First-principles data

[HSE06] baddeleyite (ZrO2), vanadium dopant on a Zr site, in its lowest form at each charge (remark: not checked against measurements): charge-state -1 relaxation volume, Fermi level pinned to the valence band edge = -3.7 Å³, ΔV_rel (q = -1, EF = EC) = -3.2 Å³
[r²SCAN on HSE06 geometries] alpha-Al2O3, pair made of a Zr dopant on an Al site and a Ge dopant on an Al site, charge +1, spin 1/2, about C3 symmetry, nucleus: Al with 6 O at 1.82 to 2.06 Å, 2.92 Å from the atom with the most spin, mean of 3 alike (remark: this charge is never the stable one): aluminum-27 nuclear quadrupole coupling eQV_zz/h = -3.68 MHz, spin density integrated over the atom's Voronoi cell = -0.001 electrons
[HSE06 ΔSCF on r²SCAN+rVV10 geometries] monoclinic HfO2(001) after fluorination, with 7.6 F atoms/nm² in bridge sites, surface Hf atom (bonded to 4 O, 2 F and H, and to C of the adsorbate; 1.0 Å below the adsorbate-free surface's top heavy atom) beside intact adsorbed ZnEt2, coverage 0.95 per nm² (remark: its lab check passed, but had no case like this; one of several forms of this termination; the surface is metastable, as it has a lower form; its calibration, in a metal, may not carry over; less sure for a transition metal in a compound): Hf 4f7/2 binding energy (referenced to the vacuum level of the adsorbate-free surface, calibrated to one measured line) = 22.80 eV
[HSE06-D3(BJ)//r²SCAN+rVV10 with a ωB97M-V cluster correction] silylated a-SiO2 (OSiMe3: 2.1 nm⁻², OH: 2.1 nm⁻²), etch step (*O)3Si(OH) + HF(g) + H2O(g) → (*O)2SiF(OH) + *OH + H2O(g) (HF breaking the Si-O back bond, with H2O as the proton's relay), at the Si that starts bonded to O at 1.60, O at 1.61, O at 1.62 and O at 1.65 Å, whose 1.61 Å bond breaks, 1.45 nm² cell (remark: not checked against measurements; a better way to the gas may need less; one patch of a glass that a learned potential made; one site of one small amorphous model; the product is barely a minimum): desorption energy of the gas-phase product = 0.39 eV
[RPBE] Nb monomer at a close-packed step on Al(100) (remark: the same calculation in r2SCAN+rVV10 missed its lab check on barriers; the adatom is metastable, as it's lower once it enters or rearranges the surface; it may sink or react before it hops; functionals disagree on its spin): hop barrier for an adatom attached at the step's foot, moving along the step = 0.227 eV, step-descent barrier by hopping, from the upper step edge = 1.672 eV, Ea for step descent by exchange (initial state at the upper step edge) = 0.034 eV
[r2SCAN] ZrSiO4 in I41/amd, vacancy of O next to a vacancy of O, charge -2 (remark: such values missed their lab check): initial-state ΔBE(O 1s) vs. defect-free crystal (single atom at r = 3.3 Å from defect center) = -1.18 eV, initial-state chemical shift of the oxygen 1s binding energy, referenced to the perfect host, for the atom with the 3rd highest value among 3 distinct kinds located 3.5 Å from the centre of the defect = -0.84 eV, initial-state ΔEB(O 1s) w.r.t. perfect crystal (one atom at r = 3.5 Å from defect center, 2nd highest value of 3 site types at this r) = -0.46 eV, initial-state O 1s BE shift vs. pristine bulk (one atom at 3.5 Å from the defect center, highest-valued of 3 distinct environments there) = -0.29 eV, initial-state ΔBE(O 1s) vs. defect-free crystal (single atom at r = 3.7 Å from defect center) = -0.77 eV, initial-state ΔBE(O 1s) vs. defect-free crystal (single atom at r = 4.1 Å from defect center) = -1.23 eV
[optB88-vdW//rev-vdW-DF2] dissociation of adsorbed H2 into 2 adsorbed H atoms on Mo(321) at an I precoverage of 6.3 nm⁻², 1.11 nm² cell (remark: the same calculation in rev-vdW-DF2 missed its lab check on clean surfaces' barriers; an adsorbed state may be short-lived; getting through the layer probably has a higher barrier; the saddle is mainly another motion than the bond's breaking): activation energy (Ea) relative to the adsorbed reactant state = 0.14 eV
[PBEsol] diffusion of the pair of substitutional Mn and a vacancy on Ni sites along the (110) twin boundary in MnP-type NiSi (remark: not checked against measurements): activation energy for migration along [001] = 1.91 eV, activation energy for migration along [1-10] = 1.91 eV, lowest-direction migration energy relative to bulk = -0.58 eV, migration barrier in the easiest direction minus the bulk's, plus the segregation energy = -1.02 eV
[PBEsol] polar orthorhombic (Pca21) HfO2 with N on 3.12% of the anion sites and compensating vacancies on 1.56% of the O sites, (001) film at -2% biaxial strain, Hf32O61N2 cell, lowest unconstrained path found for polarization reversal in 32 formula units (remark: not checked against measurements; the path passes a structure below both polar states): barrier height for polarization switching = 39.8 meV per formula unit
[r2SCAN] non-crystalline Ga-Zn oxide of metal composition Ga:Zn = 1:2, Ga atom (bonded to 4 O; 2.80 Å from the defect) at an O vacancy holding one H (charge -1; as H on metal; the missing O was bonded to 1 Ga and 2 Zn; nearest metals Zn at 1.3 Å, Zn at 2.0 Å, Ga at 2.7 Å, Ga at 3.2 Å and Ga at 3.4 Å) (remark: not checked against measurements; a learned potential made the glass; metals trap two of the electrons, and in HSE06 such forms are almost never as stable as charge +1; without the cell's charged background, about 0.2 eV higher per unit of positive charge; with the core hole its sign may differ): Ga 1s BE shift (initial state only) vs. mean Ga BE of the defect-free film = 0.37 eV, initial-state chemical shift of the Ga 1s XPS binding energy from the same atom's defect-free value = -0.10 eV
[rev-vdW-DF2] the reaction COOH* → CO* + OH* on Hf/N-terminated HfN(100) (remark: this method missed its lab check): activation energy (Ea) relative to the adsorbed reactant state = 0.42 eV
[HSE06 on r²SCAN geometries] non-crystalline In-Ga oxide of metal composition In:Ga = 1:2, Ga atom (bonded to 4 O; 3.73 Å from the defect) at an O vacancy holding one H (charge +1; as H on metal; the missing O was bonded to 1 In and 2 Ga; nearest metals Ga at 1.8 Å, Ga at 1.9 Å, In at 2.1 Å, Ga at 3.0 Å and Ga at 3.3 Å) (remark: such values missed their lab check; a learned potential made the glass): NQCC C_Q for Ga-71 = 24.7 MHz
[HSE06] N_O near the interface of the SiO2-capped polar faces of Al0.25Ga0.75N, 1.1 Å into the amorphous SiO2 from interface 1, the metal face, (0001), of Al0.25Ga0.75N against SiO2, at a site bonded to 1 Al + 1 Si (remark: one site in one model; this method missed its lab check; includes rebonding): vertical charge transition level above the Al0.25Ga0.75N VBM (charge +2 → +1) = 2.27 eV, relaxation energy after the vertical transition from charge +2 to +1 = 1.64 eV, ΔQ = (Σ mi ΔR_i²)^½ between charge states +2 and +1 = 5.3 amu^½ Å
[ωB97M-V/SMD//B3LYP-D4] HF/HCl-induced Si–Ge scission in Si(GeH3)(OH)2-GeH3 (a cluster mimicking SiGe) in aqueous medium, 3 further explicit waters, etchant at 1 mol/L, its parts already together, associative path (remark: this method missed its lab check; ωB97M-V's barriers for Ge and SiGe are far above those from measured etch rates): per-bond log10 TST rate (rate in s⁻¹) for 1 M preassociated etchant at T = 25 °C = 0.6
[r²SCAN+rVV10] H/Si(100)-(2×1) at 1 ML coverage (one H on each dimerized Si), band of the wag of H bonded to Ru and Si (one mode per cell) at the reacting site after the step Si-H* + Ru(EtCp)(dmpd) → Si-Ru(EtCp)* + Hdmpd (dmpd = 2,4-dimethylpentadienyl), 1.2 nm² cell (remark: the product may have lower forms): participation of the named motion in the band = 69 %
[DD-r²SCAN] beta-Ga2O3, pair made of a Ga monovacancy and a Ca dopant on a Ga site, on the Ga site with 4 O neighbours at a mean 1.84 Å and the Ga site with 6 O neighbours at a mean 2.00 Å, net spin 1 μB at charge +1 and 2 μB at charge 0 (remark: the same atoms are lower as another defect; the spin is unsure; may be a broken-symmetry spin state; the carrier's state changes on the way, so the curve is extrapolated; such barriers missed their lab check, and real ones can be far lower): ΔEb for e⁻ capture (Marcus), initial charge state +1 = 0.91 eV
[HSE06 on r²SCAN geometries] a-InGaZnO (In:Ga:Zn = 1:4:1), O atom (bonded to 1 In and 3 Ga at 1.93 to 2.19 Å), defect-free, quenched sample 5 (remark: such values missed their lab check; a learned potential made the glass): ¹⁷O quadrupole coupling constant (C_Q) = 1.67 MHz
[PBEsol] perovskite (SrZrO3)_8 cell with 1 Sr missing and W occupying 1 of the Zr positions, lowest arrangement found, stress-free, space group P1, pseudocubic axes a ≤ b ≤ c, single domain at 0 K and fixed strain (remark: not checked against measurements; the cell is polar, so this may be a frozen ferroelectric's response): large-signal εr (E ∥ a, ±1 MV/cm) = 55.1, change in a-axis polarization from 0 to 1 MV/cm for the field polarity with the smaller response = 4.36 μC/cm², Wst (1 MV/cm, E ∥ a, stiffer sense) = 2.07 J/cm³, P(1 MV/cm) − P(0) along a in the softer sense = 5.21 μC/cm², capacitive energy density at an a-axis electric field of 1 MV/cm with the softer polarity = 2.61 J/cm³
[r2SCAN] BN in F-43m, B-site Be at a perfect (undissociated) screw dislocation, Burgers vector 1/2⟨110⟩, line along ⟨110⟩, lowest core structure found, one defect per 10.2 Å of line: nearest-neighbour distance of Be in the bulk, charge state -1 = 1.65 angstrom, net charge on the beryllium atom from Löwdin population analysis, for the bulk defect with total charge -1 = 1.60 e
[r²SCAN+rVV10] amorphous Al3O3N, reaction Al-N + NH3 → Al-NH2 + H-N of one molecule with one Al-N bond, at one 2.04 Å bond picked as typical, with the attacked Al bonded to 4 O and 1 N, and the leaving N to 4 Al at angles of 108°, 117° and 124° to the bond (remark: this method missed its lab check on reaction energies; a learned potential made the glass; other bonds change too; the search is unsure in glasses with a metal; the molecule splits at another bond first): ΔG of reaction at 25 °C, 1 bar per gas = 2.46 eV, ΔG of reaction at 400 °C, 1 bar per gas = 3.16 eV, ΔG of reaction at 900 °C, 1 bar per gas = 4.06 eV
[G0W0@ωB97X-D3(BJ)//ωB97X-D3(BJ)] gaseous GaHF, name: fluorohydridogallium (remark: not checked against measurements): ionization energy of occupied level 7, counted from the highest, degenerate levels grouped = 16.3 eV, ionization energy of occupied level 8, counted from the highest, degenerate levels grouped = 27.4 eV, ionization energy of occupied level 9, counted from the highest, degenerate levels grouped = 35.1 eV
[ωB97M-V/SMD//B3LYP-D4] second transition state in the aqueous cleavage of the Si-N bond of Si(CH3)(NH2)2-NHSiH3 (a cluster model of SiCN) by two HF, 3 further explicit waters, etchant at 1 mol/L, its parts already together, associative path; at this point: 2 H transfers: WBI(Si–N_leaving) = 0.78, IAO charge on the central Si atom = 1.71 e, leaving N atom charge (IAO) = -1.17 e
[r²SCAN+rVV10] a shorted capacitor of wurtzite Al0.75Y0.25N (0001) between Mo(110) electrodes, 8 cation planes thick, ordered alloy with zigzag chains of the rarer cation, bcc Mo strained to fit the film, single domain, at the interface that the polarization points away from (remark: not checked against measurements; the electrode is strained by up to 5.1%; an interface reacted): number of contacts from film Y to electrode Mo, normalized by interface area = 12.1 per nm², minimum distance between Y in the film and Mo in the electrode = 2.95 angstrom, interatomic distance averaged over Y(film)···Mo(electrode) contacts = 3.43 angstrom
[transition-state theory with Eckart tunneling on PW6B95-D3(BJ)//ωB97X-D3(BJ)] MoBr4 + HCl → MoBr3Cl + HBr (gas-phase protonolysis) (remark: the same calculation in ωB97M-V missed its lab check on rates; part of the path wasn't followed, so the barrier may be higher): log10 k at 100 °C (high-pressure limit, k in cm³ molecule⁻¹ s⁻¹) = -21.1, log10 k at 200 °C (high-pressure limit, k in cm³ molecule⁻¹ s⁻¹) = -19.2, log10 k at 300 °C (high-pressure limit, k in cm³ molecule⁻¹ s⁻¹) = -17.9, log10 k at 400 °C (high-pressure limit, k in cm³ molecule⁻¹ s⁻¹) = -17.0
[HSE06 on r²SCAN geometries] a-InGaZnO (In:Ga:Zn = 1:3:2), Zn atom (bonded to 5 O; 3.30 Å from the defect) at an O vacancy (charge +2; the missing O was bonded to 2 Ga and 1 Zn; nearest metals Ga at 1.9 Å, Zn at 2.1 Å, Ga at 2.6 Å, Ga at 3.2 Å and Zn at 3.3 Å) (remark: such values missed their lab check; a learned potential made the glass; the sign means little, as η is near 1): C_Q (e²qQ/h) of ⁶⁷Zn = -11.3 MHz
[HSE06] F on O's site in amorphous In-Ga oxide (In:Ga = 3:1), at an O site originally bonded to Ga at 1.85 Å, In at 2.17 Å, In at 2.31 Å, In at 2.32 Å, Fermi level at the conduction band minimum, against ½F2 and ½O2 (remark: a learned potential made the glass; not checked against measurements; one site in one model): ΔEf (charge +1) = -0.80 eV
[DD-PBE0 on HSE06 geometries] 4H-SiC in P6_3mc, pair made of a C monovacancy and a vanadium dopant on a Si site, 4H polytype, charge +2, spin 1/2, on the hexagonal site of C and the quasi-cubic site of Si, about Cs symmetry, nucleus: Si with 3 C at 1.84 to 1.86 Å, 2.94 Å from the atom with the most spin (remark: the isotropic part lacks core polarization): Fermi-contact hyperfine coupling a for silicon-29 = 14.2 MHz, ²⁹Si anisotropic HFCC A_aniso (A∥ = A_iso + 2A_aniso) = 0.85 MHz
[HSE06] α-Bi2Se3, Nb dopant on a Bi site (remark: spin-orbit coupling matters here, and is left out; less sure for a partly filled d or f shell; this method missed its lab check): trap level Et − Ev (+/2+) = 0.62 eV, trap depth Ec − Et (+/2+) = 0.22 eV
[RPBE//rev-vdW-DF2] CH3C adlayer on Al-terminated Ni2Al3(10-11), 1.21 nm² cell (remark: not checked against measurements; the surface itself rearranges): E_f per adsorbate at 9.1 nm⁻² (average, referenced to CH4(g) and H2(g)) = 2.97 eV
[r²SCAN+rVV10//rev-vdW-DF2] Ir(CH2CHCH2)3* → Ir(CH2CHCH2)2* + CH2CHCH2* on Ir(111) with 1.9 CH2CHCH2/nm² preadsorbed, 1.61 nm² cell (remark: the same calculation in rev-vdW-DF2 missed its lab check on clean surfaces' barriers): activation energy (Ea) relative to the adsorbed reactant state = 0.65 eV
[r²SCAN+rVV10 on rescaled r²SCAN geometries] Ti2CN in I41/amd, O trapped at a vacancy of Ti, O next to 5 Ti, host C displaced off the lattice sites, including the vacancy's formation, O taken from O2 gas, removed Ti referred to the pure element (remark: not checked against measurements): solution energy E_sol excluding zero-point energy = 2.22 eV, solution energy including r2SCAN zero-point energy = 2.24 eV
[binary-encounter-Bethe (BEB) theory on G0W0 levels//ωB97X-D3(BJ)] gaseous MoHF5, name: pentafluorohydridomolybdenum (remark: not checked against measurements): total electron impact ionisation cross-section at 15 eV = 0.0971 Å², total electron impact ionisation cross-section at 20 eV = 1.47 Å², total electron impact ionisation cross-section at 30 eV = 4.66 Å², total electron impact ionisation cross-section at 50 eV = 8.05 Å², total electron impact ionisation cross-section at 70 eV = 9.56 Å², total electron impact ionisation cross-section at 100 eV = 10.3 Å²